DFT results

Ti5TaRu6 in Immm, neutral ruthenium-on-titanium antisite defect (site 1 of 3), 24-atom supercell, referenced to the pure elements by DFT-HSE06 (remark: doubtful: it includes the strain energy of another functional's geometry) -> E_form 3.04 eV
NiAu2Sb6 in P-31m, neutral Xe interstitial, 27-atom cell, from the pure elements by DFT-PBEsol -> E_form 3.13 eV
AgGa4Al3 in P-1, neutral vacant gallium site (12-fold site), 32-atom supercell, referenced to the pure elements by DFT-HSE06 (remark: doubtful: it includes the strain energy of another functional's geometry) -> E_form -0.05 eV
Hf5IrNi2 in Fmmm, neutral vacant iridium site, 32-atom supercell, referenced to the pure elements by DFT-PBEsol -> E_form 4.06 eV
WMoSe2Te2 in Pmm2, neutral Mo vacancy (next to 4 Se and 2 Te), 24-atom cell, from the pure elements by DFT (LDA) (remark: doubtful: it includes the strain energy of another functional's geometry) -> E_form 4.49 eV
CdHgSSe in Cm, neutral Cd-on-Hg antisite (next to 3 S and 1 Se), 32-atom cell, from the pure elements by DFT-r2SCAN -> E_form -1.15 eV
CuAsSe2 in Pnma, neutral interstitial selenium, 32-atom supercell, referenced to the pure elements by r²SCAN+D3(BJ) -> E_form 1.65 eV
Zr4C3P in R-3m, neutral N interstitial, 32-atom cell, from the pure elements by DFT-PBEsol -> E_form 1.68 eV